DFT results

Crystal & Case & Functional & Remark & Result \\
\hline
a-HfO$_2$ (6.7 OH/nm²) & reaction [C6H5N]H* + Hf(NEtMe)4 → [C6H5N]Hf(NEtMe)3* + HNEtMe (Hf(NEtMe)4 = tetrakis(ethylmethylamido)hafnium) at a full inhibitor layer of aniline (bound by aniline + OH* → C6H6N* + H2O; 4.2 per nm²), less one molecule per cell,, 1.19 nm² periodic slab model & ωB97M-V//r²SCAN+rVV10 & not checked against measurements; crowded by its periodic images; one patch of a glass that a learned potential made & transition-state energy relative to the adsorbed state 1.22 eV \\
clean 2×1-reconstructed Si(001) surface with one Ge atom at the nearest like surface site to which the reaction site is not bonded & reaction PH3(g) → PH2* + H* (dissociative adsorption) at the two atoms of one dimer (bare Si and bare Si), 2.36 nm² simulation cell & r²SCAN+rVV10 & this method missed its lab check on barriers; the adsorbed state is at another site & forward reaction barrier from the adsorbed state 0.80 eV \\